DFT results

With r²SCAN, we obtain for an O atom (bonded to 2 In and 1 Ga; 2.79 Å from the defect) at an O vacancy (charge 0; the missing O was bonded to 2 Ga and 1 Zn; nearest metals Ga at 1.4 Å, Ga at 1.5 Å, Zn at 2.8 Å, In at 2.9 Å and In at 3.4 Å) in InGaZnO4 in the amorphous phase (remark: not checked against measurements; a learned potential made the glass; includes a lasting rearrangement of the glass; with the core hole its sign may differ) an initial-state ΔBE(O 1s) vs. the O mean in the defect-free film of 0.04 eV and an O 1s binding energy shift in the initial-state approximation, relative to the same atom without the defect of -0.08 eV.

With r²SCAN, we obtain for an O atom (bonded to 3 Ga; 2.85 Å from the defect) at an O vacancy (charge 0; the missing O was bonded to 3 Ga; nearest metals Ga at 1.5 Å, Ga at 1.7 Å, Ga at 2.2 Å, Ga at 3.3 Å and Ga at 3.5 Å) in amorphous Ga2O3 (remark: not checked against measurements; a learned potential made the glass; with the core hole its sign may differ) an initial-state ΔBE(O 1s) vs. the O mean in the defect-free film of 0.04 eV and an O 1s binding energy shift in the initial-state approximation, relative to the same atom without the defect of 0.00 eV.

Calculations on an O atom (bonded to 3 In; 3.95 Å from the defect) at an O vacancy holding two H (charge 0; as two H on metals; the missing O was bonded to 4 In; nearest metals In at 1.9 Å, In at 2.2 Å, In at 2.4 Å, In at 2.4 Å and Ga at 3.4 Å) in non-crystalline In–Ga–Zn oxide with [In]:[Ga]:[Zn] = 3:1:2 with r²SCAN (remark: not checked against measurements; a learned potential made the glass; with the core hole its sign may differ) yield an initial-state ΔBE(O 1s) vs. the O mean in the defect-free film of -0.37 eV and an O 1s binding energy shift in the initial-state approximation, relative to the same atom without the defect of -0.01 eV.

Calculations on an O atom (bonded to 3 In and 1 Zn; 3.22 Å from the defect) at an O vacancy (charge 0; the missing O was bonded to 3 In and 1 Zn; nearest metals Zn at 1.7 Å, In at 2.1 Å, In at 2.1 Å, In at 2.6 Å and In at 3.5 Å) in amorphous In-Ga-Zn oxide (In:Ga:Zn = 2:1:1) with r²SCAN (remark: not checked against measurements; a learned potential made the glass; with the core hole its sign may differ) yield an initial-state ΔBE(O 1s) vs. the O mean in the defect-free film of -0.03 eV and an O 1s binding energy shift in the initial-state approximation, relative to the same atom without the defect of 0.06 eV.

Calculations on an O atom (bonded to 1 In and 2 Ga; to 2 In and 2 Ga without the defect; 1.64 Å from the defect) at interstitial H (charge -1; as a hydroxyl; nearest metals Zn at 2.4 Å, Ga at 2.5 Å, In at 2.5 Å, In at 3.0 Å and Ga at 3.2 Å) in non-crystalline In–Ga–Zn oxide with [In]:[Ga]:[Zn] = 2:2:1 with r²SCAN (remark: not checked against measurements; a learned potential made the glass; it may ionize in a larger cell; metals trap two of the electrons, and in HSE06 such forms are almost never as stable as charge +1; without the cell's charged background, about 0.2 eV higher per unit of positive charge; with the core hole its sign may differ) yield an initial-state ΔBE(O 1s) vs. the O mean in the defect-free film of -0.04 eV and an O 1s binding energy shift in the initial-state approximation, relative to the same atom without the defect of -0.60 eV.

With r²SCAN, we obtain for an O atom (neighbours Zn at 1.83 Å (which has 4 O), Zn at 1.90 Å (4 O), Zn at 1.90 Å (4 O); 3.15 Å from the defect) at an O vacancy (charge 0; the missing O was bonded to 4 Zn; nearest metals Zn at 1.4 Å, Zn at 1.9 Å, Zn at 1.9 Å, Ga at 3.3 Å and Zn at 3.5 Å) in amorphous Ga-Zn-O with Ga:Zn = 1:5 (remark: not checked against measurements; a learned potential made the glass; with the core hole its sign may differ) an initial-state ΔBE(O 1s) vs. the O mean in the defect-free film of -0.82 eV and an O 1s binding energy shift in the initial-state approximation, relative to the same atom without the defect of -0.78 eV.